Computed values

r2SCAN gives a pair made of a copper vacancy defect and a hydrogen interstitial defect in cuprite dicopper oxide (q = 0) (remark: such values missed their lab check) an initial-state O 1s binding-energy shift from the perfect crystal (one atom 1.2 Å from the defect's centre) of 0.46 eV, an initial-state O 1s binding-energy shift from the perfect crystal (one atom 1.4 Å from the defect's centre) of -0.62 eV and an initial-state O 1s binding-energy shift from the perfect crystal (one atom 3.5 Å from the defect's centre) of 0.01 eV.
HSE06 gives interstitial Cu in WO3 (P21/c) (remark: a lower state may be missing; less sure for a partly filled d or f shell; the host's gap is unsure; this method missed its lab check) a transition level above valence band (+3/+2) of 1.42 eV, a transition level below conduction band (+3/+2) of 1.69 eV, a transition level above valence band (+2/+1) of 2.12 eV and a transition level below conduction band (+2/+1) of 0.99 eV.
HSE06 gives an O vacancy near the interface of amorphous ZrO2 on amorphous Al2O3 (5.6 Å into the amorphous ZrO2 from interface 2, at a site bonded to 3 Zr, Fermi level at the VBM of amorphous ZrO2, against O2 molecules) (remark: one site in one model; a nearby site is lower; a lower state of another sort isn't counted; the defect moves or rebonds away from this site; includes a wider rearrangement of the stack; not converged with the cell's size; a lower structure may be missing; not checked against measurements) a formation energy (charge +2) of -0.80 eV.
B2GP-PLYP-D3(BJ)//ωB97X-D3(BJ) predicts that gaseous RuCpEt(CO)2 (name: dicarbonyl(cyclopentadienyl)(ethyl)ruthenium) (remark: not checked against measurements; an electronic state is unsure) has a vertical ionization energy of 8.38 eV.
r2SCAN (VASP) gives an As vacancy at the coherent (111) twin boundary in boron monoarsenide (F-43m) (rotation twin, charge state +1, relative to the same bulk site on the lower-energy side of the polar boundary) (remark: not checked against measurements; uncertain by about 0.005 eV from the potential step across the fault) a site energy (1.1 Å from the fault's middle towards the cation face, in hexagonal stacking) of 0.077 eV, a site energy (1.7 Å from the fault's middle towards the anion face, in cubic stacking) of 0.007 eV, a site energy (3.8 Å from the fault's middle towards the cation face, in cubic stacking) of 0.098 eV, a site energy (4.5 Å from the fault's middle towards the anion face, in cubic stacking) of 0.004 eV and a site energy (6.6 Å from the fault's middle towards the cation face, in cubic stacking) of 0.040 eV.
harmonic transition-state theory on r2SCAN+rVV10//rev-vdW-DF2 gives surface decomposition of BBB* to B2* + B* on the Si termination of NbSi₂(10-12) (remark: the same calculation in rev-vdW-DF2 missed its lab check on barriers; the surface itself rearranges; the saddle has no imaginary mode on a rigid slab) a log10 of the forward rate constant in s⁻¹ (200 °C) of 7.9, a log10 of the forward rate constant in s⁻¹ (300 °C) of 8.8 and a log10 of the forward rate constant in s⁻¹ (400 °C) of 9.4.
scalar-relativistic MP2 gives an isolated pair of neutral He and Zr atoms (lowest electronic state found, relative to the separate atoms) (remark: not checked against measurements) an interaction energy (2.2 Å apart) of 0.439 eV and an interaction energy (2.4 Å apart) of 0.364 eV.
r2SCAN predicts that a pair made of hafnium substituting for indium and a fluorine interstitial defect in indium gallium zinc oxide (P2/m) (Ga/Zn row ordering, q = 0, In site with 6 In–O bonds of 2.17–2.23 Å) has a Bader charge of In (one atom 5.0 Å from the defect's centre) of 1.94 e.